Computed values

- VNi₆Zn in P4/mmm, No. 123: r²SCAN with spin–orbit coupling magnetocrystalline anisotropy energy per unit volume 0.037 MJ/m³, anisotropy energy E_ani 0.0034 meV per magnetic atom